With RPBE//rev-vdW-DF2, we obtain for the reaction TiBr₃(a) → TiBr₂(a) + Br(a) on Al-terminated γ-TiAl(110) (remark: may include the slab's own magnetism) an activation barrier from the adsorbed reactant of 0.23 eV.
With r²SCAN, we obtain for an O atom (bonded to 1 In and 3 Zn; 3.79 Å from the defect) at an O vacancy holding one H (charge +1; as H on metal; the missing O was bonded to 1 In and 3 Zn; nearest metals Zn at 1.8 Å, Zn at 2.0 Å, In at 2.2 Å, Zn at 2.6 Å and Ga at 3.3 Å) in amorphous InGaZnO₄ (remark: such values missed their lab check; a learned potential made the glass; the sign means little, as η is near 1) a quadrupole coupling C_Q of ¹⁷O of -2.34 MHz and a field-gradient asymmetry η of 0.90.
Calculations on the reaction O-SiH2(NHtBu)* + H → O-SiH2* + tBuNH2 (ligand's removal by a hydrogen atom; following O-H* + SiH2(NHtBu)2 → O-SiH2(NHtBu)* + tBuNH2; the grafted Si is bonded to one O of the surface) on low-cristobalite SiO₂(101) with 4.9 single silanol groups per square nanometre (A = 1.63 nm² per surface cell) with HSE06-D3(BJ)//r²SCAN+rVV10 with a ωB97M-V cluster correction (remark: not checked against measurements) yield an adsorption energy before reaction (negative if bound) of 0.03 eV and a reaction energy (from the separated reactants to the separated products) of 0.66 eV.
Calculations on a surface N atom (bonded to H and Si, and to Hf of the adsorbate; 0.9 Å below the adsorbate-free surface's top heavy atom) beside the adsorbed product of the step N-H* + HfCl4 → N-HfCl3* + HCl on amorphous Si3N4 with 4.3 NH2 and 4.3 NH per nm² (coverage 0.86 per nm²) with r²SCAN ΔSCF on r²SCAN+rVV10 geometries (remark: its lab check passed, but had no case like this; one small patch, and a learned potential made the glass; the surface is metastable, as it has a lower form; the product may have lower forms) yield a core-level N 1s binding energy (from the vacuum level of the adsorbate-free surface, calibrated to one measured line) of 400.96 eV, a core-level N 1s binding-energy shift (relative to the substrate's own line) of -0.06 eV, an initial-state part of the N 1s shift (relative to the substrate's own line) of -0.09 eV and a final-state (screening) part of the N 1s shift (relative to the substrate's own line) of 0.03 eV.
With r²SCAN, we obtain for an O atom (bonded to 1 In and 3 Zn; 2.87 Å from the defect) at interstitial H (charge -1; as a hydroxyl; nearest metals In at 2.5 Å, Zn at 2.7 Å, Zn at 2.7 Å, Zn at 2.7 Å and Zn at 2.7 Å) in amorphous In-Ga-Zn oxide (In:Ga:Zn = 1:1:4) (remark: such values missed their lab check; a learned potential made the glass; metals trap two of the electrons, and in HSE06 such forms are almost never as stable as charge +1; includes a lasting rearrangement of the glass) a quadrupole coupling C_Q of ¹⁷O of -3.45 MHz and a field-gradient asymmetry η of 0.18.
With r²SCAN+rVV10, we obtain for the reaction [C5H5N]* + Ru(tmm)(CO)3 → [C5H5N]Ru(tmm)(CO)2* + CO (Ru(tmm)(CO)3 = tricarbonyl(trimethylenemethane)ruthenium) at a full inhibitor layer of pyridine (bound by pyridine → pyridine*; 2.5 per nm²) on clean Ru(0001) (A = 1.57 nm² per cell) (remark: an unconfirmed saddle) a Bader charge of the reacting N atom at the transition state of -1.10 e, a Bader charge of the reacting Ru atom at the transition state of 0.85 e and a Bader charge of the reacting C atom at the transition state of 1.09 e.
With rev-vdW-DF2, we obtain for the band of the Si-C stretch of CH3 bonded to Si (mixed with the rock of CH3 bonded to Si; 2 modes per cell) at the reacting site after the step O-H* + SiMe2(NMe2)2 → O-SiMe2(NMe2)* + HNMe2 on HfO₂(1̄11) (monoclinic, hydroxylated, terminal OH 2.3/nm², bridging OH 2.3/nm²) (in-plane cell area of 1.3 nm²) (remark: the product may have lower forms) a mean length of the stretching bonds of 1.881 Å.
With LAK on r²SCAN geometries, we obtain for an O vacancy (charge +1; the missing O was bonded to 1 In and 2 Ga; nearest metals Ga at 1.8 Å, Ga at 1.9 Å, In at 2.7 Å, Zn at 3.4 Å and In at 3.5 Å) in amorphous multicomponent oxide with In, Ga and Zn cations in a mole ratio of 1:3:2 (remark: not checked against measurements; a learned potential made the glass; this form is never the stable one in HSE06) a standard deviation of the whole ESR pattern from In, Ga and H hyperfine splittings of 46.3 mT, a standard deviation of the whole ESR pattern from In, Ga and H hyperfine splittings (without the nucleus that adds most) of 32.5 mT and a participation ratio of the spin (as a share of a cell of about 170 atoms) of 0.054.
Calculations on the reaction Cl* + H* → HCl(g) (recombinative desorption; both atoms leave one Si atom) with both atoms from the first of two neighbouring top atoms that aren't dimerised (SiH-Cl and SiH-H) on otherwise H-covered Si(001)-2×1, strained by −3.0% in its plane (2.22 nm² cell) with HSE06-D3(BJ)//r²SCAN+rVV10 (remark: r2SCAN+rVV10 missed its lab check on barriers) yield an activation barrier of 2.61 eV and a reverse barrier (from the adsorbed products) of 0.58 eV.
Calculations on the reaction Ru(dmpd)2 → C14H21Ru* + H* (by C-H scission; Ru(dmpd)2 = bis(2,4-dimethylpentadienyl)ruthenium) on bare Mo(110) (1.12 nm² cell, gas at 10 Pa) with transition-state theory on optB88-vdW//r²SCAN+rVV10 (remark: r2SCAN+rVV10 missed its lab check on sticking probabilities; the adsorbed molecule has a nearly broken bond) yield a Arrhenius activation energy of the reaction from the adsorbed state (250 °C) of 0.21 eV and a log10 of the rate constant of the reaction from the adsorbed state in s⁻¹ (250 °C) of 11.2.
Calculations on an ordered monolayer of the sulfonic acid C4H10O3S (R-SO3H → RSO3* + ½ H2, R = butyl) on clean Co(0001) with rev-vdW-DF2 (remark: this kind of calculation missed its lab check) yield a packing density with the lowest energy per molecule (out of 3.17, 3.81 and 4.76) of 4.76 molecules/nm².
Calculations on the gas-phase dissociation CrO2(OH)2⁺ → CrO(OH)2 + O⁺ with ωB97M-V//ωB97X-D3(BJ) (remark: not checked against measurements; unsure, as CCSD(T) disagrees; the double hybrid and the other functionals disagree) yield a dissociation energy at 0 K of 6.51 eV.